Formula; Symmetry; Theory; Remark; ΔH_mix relative to Ca2Al2O5 (Fmmm) and Ca2Ga2O5 (Fmmm) [meV per atom]
Ca2AlGaO5; Cm; SCAN+rVV10; -; 0.826
monoclinic GaAl3Ca4O10; C2/m, No. 12; MN15; doubtful: it includes the strain energy of another functional's geometry; 7.428